Computed values

With ωB97X-D3(BJ), we obtain for the homogeneous gas reaction of CrO2Cl2 with CO yielding CrOCl2 and CO2 by transfer of an oxygen atom a R_Cr–O (reacting bond in reactant 1) of 1.53 Å, a Mayer bond order of the reacting Cr-O bond in the first reactant of 2.04 and a Hirshfeld charge of Cr in the first reactant of 0.70 e.
Calculations on the gas-phase protolysis CrO2Cl2 + HCOOH → CrO2(HCOO)Cl + HCl with ωB97X-D3(BJ) yield a r(Cr–O) for the bond formed in the first product of 1.78 Å, a Mayer bond order of the first product's new chromium–oxygen bond of 0.89, a q_Hirshfeld(Cr) in product 1 of 0.77 e, a new H–Cl bond length in the second product of 1.28 Å and a MBO of the newly formed H–Cl bond in product 2 of 0.99.